formula	symmetry	system	functional	remark	E_f [eV/atom]
Sr2PdO3	Immm, No. 71	-	r2SCAN	-	-2.32
TaMoAsBi	Imm2, No. 44	-	LAK	doubtful: it includes the strain energy of another functional's geometry	0.26
Cs2AgAuS2	Ama2, No. 40	-	r2SCAN	doubtful: it includes the strain energy of another functional's geometry	-0.75
YAgSe2	R-3m, No. 166	-	LAK	-	-1.38
TiPt3Zn2	P4/mmm, No. 123	-	r2SCAN	-	-0.76
Ti2MnIr2PdGa2	P-4m2, No. 115	-	PBEsol	-	-0.70
Cd3Al2P4	C2/c, No. 15	-	AM05	doubtful: it includes the strain energy of another functional's geometry	-0.16
In4GeSb2Se	I-42m, No. 121	-	TPSS	doubtful: it includes the strain energy of another functional's geometry	-0.12
Cr3W6Re2	C2/m	-	OFR2	doubtful: it includes the strain energy of another functional's geometry	0.12
ordered Ta1.5Nb0.5Mo	I4/mmm, No. 139	I4/mmm ordering, 56% unlike pairs	r2SCAN	-	-0.12
TaAs2	C2/m, No. 12	-	LDA	doubtful: it includes the strain energy of another functional's geometry	-0.50
BaSr5ZrO8	Immm, No. 71	-	AM05	doubtful: it includes the strain energy of another functional's geometry	-3.01
Cd5HgS3Te3	Cm, No. 8	-	r2SCAN	-	-0.56
TiAlRu	Pmma, No. 51	-	HSE06	-	-0.57
HfSn2PtTe8	P2/m, No. 10	-	SCAN+rVV10	doubtful: it includes the strain energy of another functional's geometry	-0.32
NbSnS2Se2	P-3m1, No. 164	-	mBEEF	doubtful: it includes the strain energy of another functional's geometry	-0.55
Ni3AgCu2Sn2	R3m	-	r2SCAN	-	0.04
PdCu4Ag2In2	C2/m, No. 12	-	r2SCAN	-	-0.05
ordered Zn0.5Cd1.5TaPd9	I4mm, No. 107	-	PBEsol	-	-0.39
CaLaPd2As2	P-3m1, No. 164	-	LDA	doubtful: it includes the strain energy of another functional's geometry	-1.13
CrPt4Zn	P4/mmm, No. 123	-	HSE06	not the ground state; doubtful	-0.41
Hf7Rh6	R-3m, No. 166	-	MS-B86bl	doubtful: it includes the strain energy of another functional's geometry	-0.75
PdNi5	P-62m	-	RPA@PBEsol	doubtful: it includes the strain energy of another functional's geometry	0.01
InSbTe3	Cmc2_1, No. 36	-	vdW-DF2	doubtful: it includes the strain energy of another functional's geometry	-0.06